Calculated properties

rhombohedral CaCu6Ga12 in R-3m was studied in DFT (r2SCAN), where its Cu–Ga nearest-neighbor distance equals 2.45 angstrom and its Ca–Ga nearest-neighbor distance equals 3.13 angstrom.

orthorhombic MgRh2Pt in Imma was studied in DFT (r2SCAN), where its formation energy from the elements equals -0.40 eV atom⁻¹.

C8H14N2O7 in P-1 was studied in r²SCAN+rVV10, where its number of 2p electrons per carbon atom in filled states equals 2.5, its centroid of the occupied C 2p PDOS (E_VBM = 0) equals -5.31 eV, its number of 1s electrons per hydrogen atom in filled states equals 0.5, its centroid of the occupied H 1s PDOS (E_VBM = 0) equals -6.31 eV, its number of 2p electrons per oxygen atom in filled states equals 4.8 and its centroid of the occupied O 2p PDOS (E_VBM = 0) equals -3.63 eV.

tetragonal ErS2 in P4/nmm was studied in DFT (r2SCAN), where its stiffness matrix element C11 equals 176 GPa, its stiffness matrix element C12 equals 77.2 GPa, its stiffness matrix element C13 equals 53.7 GPa, its stiffness matrix element C33 equals 196 GPa, its stiffness matrix element C44 equals 52.8 GPa and its stiffness matrix element C66 equals 30.9 GPa.